DFT results

When Rh on Si's site in 4H-SiC (P63mc) (4H polytype, charge -2, spin 3/2, on the hexagonal site of Si, about C3v symmetry) is calculated with DD-PBE0 on HSE06 geometries, the summed spin population Σρ(C) is 1.11 electrons, the summed spin population Σρ(Rh) is 1.36 electrons and the summed spin population Σρ(Si) is 0.53 electrons.